At the PBEsol level, TaNb3Mo (P-1) shows a lowest q = 0 optical phonon frequency ν_opt (minus sign if imaginary) of 113.1 cm^-1.
According to PET-OMAD-S (machine-learned potential), Pd4Au3Sn (I4/mmm) has a lowest q = 0 optical phonon frequency ν_opt (minus sign if imaginary) of 86.31 cm^-1.
At the PBEsol level, Ni6Cu3Sn2Sb (P-3m1) shows a lowest q = 0 optical phonon frequency ν_opt (minus sign if imaginary) of 51.43 cm^-1.
According to PET-OMat-S (machine-learned potential), Ni2SnSb (Pbcm) has a lowest q = 0 optical phonon frequency ν_opt (minus sign if imaginary) of 71.51 cm^-1.
According to PBEsol, Cu2ZrF8 (I422) has a lowest q = 0 optical phonon frequency ν_opt (minus sign if imaginary) of 44.67 cm^-1.
At the MACE-MPA-0 (machine-learned potential) level, V5Mo3 (P4/mmm) shows a lowest q = 0 optical phonon frequency ν_opt (minus sign if imaginary) of 64.15 cm^-1.
At the MACE-MPA-0 (machine-learned potential) level, Ti5C4O (Immm) shows a lowest q = 0 optical phonon frequency ν_opt (minus sign if imaginary) of 177.2 cm^-1.
According to PBEsol, SrScCuSSe2 (Cmcm) has a lowest q = 0 optical phonon frequency ν_opt (minus sign if imaginary) of 71.87 cm^-1.